Q: What does ωB97M-V/SMD//B3LYP-D4 with 12 explicit outer waters give for [Si(C₂H₄NO₂)₂(OH)₂](aq) (octahedral, singlet, ligand bound by 2 amine N and 2 carboxyl O; ligand, in any protonation state: glycinate)?
A: The total outer-water charge (IAO) is -0.14 e.

Q: What does ωB97M-V/SMD//B3LYP-D4 with 12 explicit outer waters give for [Sb(C₂O₄)(OH)₂]- in aqueous media (seesaw, singlet, ligand bound by 2 carboxyl O; ligand, in any protonation state: oxalate)?
A: The total outer-water charge (IAO) is -0.28 e.

Q: What does ωB97M-V/SMD//B3LYP-D4 with 12 explicit outer waters give for aqueous [MnCl2(H2O)4]⁺ (octahedral, quintet)?
A: The total outer-water charge (IAO) is 0.54 e.

Task: estimate the ωB97M-V/SMD//B3LYP-D4 with 12 explicit outer waters result for aqueous [SbCl2(OH)2]⁻ (seesaw, singlet).
Answer: total outer-water charge (IAO) -0.21 e

Q: What does ωB97M-V/SMD//B3LYP-D4 with 12 explicit outer waters give for aqueous-phase [Fe(NH₃)₆]2+ (octahedral, S = 2)?
A: The total outer-water charge (IAO) is 0.14 e.

Task: estimate the ωB97M-V/SMD//B3LYP-D4 with 12 explicit outer waters result for aqueous [In(C4H5NO4)(H2O)3]⁺ (octahedral, singlet, ligand bound by 1 amine N and 2 carboxyl O; ligand, in any protonation state: L-aspartate).
Answer: total outer-water charge (IAO) 0.44 e

Q: What does ωB97M-V/SMD//B3LYP-D4 with 12 explicit outer waters give for [Ti(C₅H₈NO₂)(OH)₃(H₂O)](aq) (octahedral, singlet, ligand bound by 1 amine N and 1 carboxyl O; ligand, in any protonation state: L-prolinate)?
A: The total outer-water charge (IAO) is -0.05 e.

Task: estimate the ωB97M-V/SMD//B3LYP-D4 with 12 explicit outer waters result for [Al(C₂H₃O₂)₃(H₂O)₃](aq) (octahedral, singlet, ligand bound by 3 carboxyl O; ligand, in any protonation state: acetate).
Answer: total outer-water charge (IAO) 0.05 e

Q: What does ωB97M-V/SMD//B3LYP-D4 with 12 explicit outer waters give for aqueous-phase [LaF(H₂O)₈]2+ (capped square antiprismatic, singlet)?
A: The total outer-water charge (IAO) is 0.42 e.

Task: estimate the ωB97M-V/SMD//B3LYP-D4 with 12 explicit outer waters result for aqueous [Ru(C3H3NS)(H2O)5]³⁺ (octahedral, doublet, ligand bound by 1 ring N; ligand, in any protonation state: thiazole).
Answer: total outer-water charge (IAO) 0.93 e

Task: estimate the ωB97M-V/SMD//B3LYP-D4 with 12 explicit outer waters result for a molecule of HCl in an aqueous environment (singlet) (remark: a species often fell apart among outer waters).
Answer: total outer-water charge (IAO) 0.17 e

Task: estimate the ωB97M-V/SMD//B3LYP-D4 with 12 explicit outer waters result for the aqueous [IrCl₂(H₂O)₄]⁺ ion (S = 0 state in an octahedral environment).
Answer: total outer-water charge (IAO) 0.56 e

Q: What does ωB97M-V/SMD//B3LYP-D4 with 12 explicit outer waters give for TiF₆²⁻ (aq) (S = 0 state in an octahedral environment)?
A: The total outer-water charge (IAO) is -0.37 e.

Q: What does ωB97M-V/SMD//B3LYP-D4 with 12 explicit outer waters give for [Co(HO₂)(OH)(H₂O)₄](aq) (octahedral, quartet, ligand bound by 1 O, protonated at O; ligand, in any protonation state: peroxide)?
A: The total outer-water charge (IAO) is -0.15 e.

Q: What does ωB97M-V/SMD//B3LYP-D4 with 12 explicit outer waters give for [YF₃(H₂O)₄](aq) (capped octahedral, singlet)?
A: The total outer-water charge (IAO) is 0.14 e.

Q: What does ωB97M-V/SMD//B3LYP-D4 with 12 explicit outer waters give for aqueous [Mn(C2H4O7P2)(H2O)4]²⁻ (octahedral, sextet, ligand bound by 2 phosphoryl O, protonated at alcohol O; ligand, in any protonation state: 1-hydroxyethane-1,1-diphosphonate)?
A: The total outer-water charge (IAO) is -0.61 e.